Simulation summary

amorphous indium gallium oxide with an atomic In:Ga ratio of 1:2, O atom (bonded to 1 In and 2 Ga; 3.58 Å from the defect) at interstitial H (charge -1; as a hydroxyl; nearest metals Ga at 2.5 Å, In at 2.6 Å, Ga at 2.8 Å, In at 2.9 Å and Ga at 2.9 Å) by HSE06 on r²SCAN geometries (remark: such values missed their lab check; a learned potential made the glass; metals trap two of the electrons, and in HSE06 such forms are almost never as stable as charge +1; includes a lasting rearrangement of the glass) -> quadrupole coupling C_Q of ¹⁷O 5.63 MHz
amorphous In-Zn oxide (In:Zn = 5:1), O atom (bonded to 3 In; 2.87 Å from the defect) at an O vacancy holding two H (charge +2; as one H on metal and a hydroxyl; the missing O was bonded to 3 In; nearest metals In at 1.9 Å, In at 2.2 Å, In at 2.7 Å, In at 3.1 Å and In at 3.3 Å) by r2SCAN (remark: such values missed their lab check; a learned potential made the glass) -> quadrupole coupling C_Q of ¹⁷O 5.83 MHz, field-gradient asymmetry η 0.53
amorphous In-Ga-Zn-O (In:Ga:Zn = 3:1:1), O atom (bonded to 3 In and 1 Zn; 3.28 Å from the defect) at interstitial H (charge -1; as H on metal; nearest metals Zn at 1.6 Å, In at 1.9 Å, In at 2.3 Å, Zn at 3.0 Å and Zn at 3.5 Å) by LAK on r²SCAN geometries (remark: such values missed their lab check; a learned potential made the glass; usually not the lowest form at this charge) -> quadrupole coupling C_Q of ¹⁷O 2.41 MHz
amorphous In-Ga-Zn-O (In:Ga:Zn = 1:4:1), O atom (bonded to 3 Ga; 2.82 Å from the defect) at an O vacancy (charge 0; the missing O was bonded to 2 Ga and 1 Zn; nearest metals Ga at 1.5 Å, Ga at 1.6 Å, Zn at 2.7 Å, Ga at 3.0 Å and Ga at 3.5 Å) by LAK on r²SCAN geometries (remark: such values missed their lab check; a learned potential made the glass) -> quadrupole coupling C_Q of ¹⁷O 5.85 MHz
amorphous indium zinc oxide with an atomic In:Zn ratio of 1:1, O atom (bonded to 4 Zn; 3.60 Å from the defect) at interstitial H (charge -1; as a hydroxyl; nearest metals Zn at 2.5 Å, Zn at 2.5 Å, In at 2.6 Å, In at 2.9 Å and In at 3.1 Å) by LAK on r²SCAN geometries (remark: such values missed their lab check; a learned potential made the glass; it may ionize in a larger cell; metals trap two of the electrons, and in HSE06 such forms are almost never as stable as charge +1; includes a lasting rearrangement of the glass; the sign means little, as η is near 1) -> quadrupole coupling C_Q of ¹⁷O 1.77 MHz
amorphous indium gallium oxide with an atomic In:Ga ratio of 2:1, O atom (bonded to 3 In and 1 Ga at 1.94 to 2.36 Å), pristine structure from quench run 4 by r2SCAN (remark: such values missed their lab check; a learned potential made the glass) -> quadrupole coupling C_Q of ¹⁷O 3.45 MHz, field-gradient asymmetry η 0.51
amorphous In2O3, O atom (neighbours In at 2.06 Å (which has 5 O), In at 2.07 Å (5 O), In at 2.07 Å (6 O); 2.51 Å from the defect) at an O vacancy (charge 0; the missing O was bonded to 4 In; nearest metals In at 1.9 Å, In at 2.0 Å, In at 2.4 Å, In at 2.5 Å and In at 3.6 Å) by r2SCAN (remark: such values missed their lab check; a learned potential made the glass; it may ionize in a larger cell) -> quadrupole coupling C_Q of ¹⁷O 5.70 MHz, field-gradient asymmetry η 0.40
amorphous indium gallium oxide with an atomic In:Ga ratio of 1:5, O atom (bonded to 3 Ga; to 4 Ga without the defect; 3.06 Å from the defect) at an O vacancy (charge 0; the missing O was bonded to 1 In and 2 Ga; nearest metals Ga at 1.6 Å, Ga at 2.1 Å, In at 2.2 Å, Ga at 3.0 Å and Ga at 3.3 Å) by HSE06 on r²SCAN geometries (remark: such values missed their lab check; a learned potential made the glass) -> quadrupole coupling C_Q of ¹⁷O 2.96 MHz
amorphous indium zinc oxide with an atomic In:Zn ratio of 1:3, O atom (bonded to 2 In and 2 Zn; 3.15 Å from the defect) (the lower in coupling of 2 such) at an O vacancy holding one H (charge -1; as H on metal; the missing O was bonded to 2 In and 1 Zn; nearest metals Zn at 1.9 Å, In at 2.1 Å, In at 2.2 Å, Zn at 2.6 Å and Zn at 2.9 Å) by r2SCAN (remark: such values missed their lab check; a learned potential made the glass; it may ionize in a larger cell; metals trap two of the electrons, and in HSE06 such forms are almost never as stable as charge +1) -> quadrupole coupling C_Q of ¹⁷O 1.84 MHz, field-gradient asymmetry η 0.57
amorphous In-Ga-Zn-O (In:Ga:Zn = 4:1:1), O atom (bonded to 3 In; 2.80 Å from the defect) at an O vacancy (charge 0; the missing O was bonded to 4 In; nearest metals In at 2.0 Å, In at 2.1 Å, In at 2.5 Å, In at 2.7 Å and Ga at 3.4 Å) by LAK on r²SCAN geometries (remark: such values missed their lab check; a learned potential made the glass) -> quadrupole coupling C_Q of ¹⁷O 4.81 MHz
amorphous In-Ga-Zn oxide (In:Ga:Zn = 1:3:2), O atom (bonded to 1 In and 2 Ga at 1.79 to 2.22 Å), defect-free, quenched sample 8 by r2SCAN (remark: such values missed their lab check; a learned potential made the glass) -> quadrupole coupling C_Q of ¹⁷O 5.37 MHz, field-gradient asymmetry η 0.64
glassy Ga₂O₃, O atom (bonded to 3 Ga; 2.48 Å from the defect) at interstitial H (charge +1; as a hydroxyl; nearest metals Ga at 2.3 Å, Ga at 2.6 Å, Ga at 2.7 Å, Ga at 2.7 Å and Ga at 2.9 Å) by LAK on r²SCAN geometries (remark: such values missed their lab check; a learned potential made the glass) -> quadrupole coupling C_Q of ¹⁷O 4.15 MHz
amorphous In-Ga-Zn oxide (In:Ga:Zn = 2:1:2), O atom (bonded to 2 In and 1 Ga at 1.82 to 2.18 Å), defect-free, quenched sample 6 by HSE06 on r²SCAN geometries (remark: such values missed their lab check; a learned potential made the glass) -> quadrupole coupling C_Q of ¹⁷O 5.00 MHz
amorphous In-Ga-Zn oxide (In:Ga:Zn = 2:1:1), O atom (bonded to 3 In and 1 Ga; 2.57 Å from the defect) at an O vacancy holding two H (charge 0; as two H on metals; the missing O was bonded to 3 In; nearest metals In at 1.9 Å, In at 2.1 Å, In at 2.3 Å, In at 3.1 Å and Ga at 3.4 Å) by LAK on r²SCAN geometries (remark: such values missed their lab check; a learned potential made the glass) -> quadrupole coupling C_Q of ¹⁷O 1.84 MHz
amorphous gallium zinc oxide with an atomic Ga:Zn ratio of 1:5, O atom (bonded to 4 Zn; 2.74 Å from the defect) at interstitial H (charge -1; as H on metal; nearest metals Zn at 1.6 Å, Zn at 1.7 Å, Zn at 2.4 Å, Zn at 2.4 Å and Zn at 3.0 Å) by LAK on r²SCAN geometries (remark: such values missed their lab check; a learned potential made the glass; usually not the lowest form at this charge) -> quadrupole coupling C_Q of ¹⁷O -2.38 MHz
amorphous indium gallium oxide with an atomic In:Ga ratio of 3:1, O atom (bonded to 2 In and 1 Ga; 2.75 Å from the defect) at interstitial H (charge +1; as a hydroxyl; nearest metals Ga at 2.2 Å, In at 2.6 Å, In at 3.0 Å, Ga at 3.1 Å and In at 3.2 Å) by LAK on r²SCAN geometries (remark: such values missed their lab check; a learned potential made the glass) -> quadrupole coupling C_Q of ¹⁷O 4.74 MHz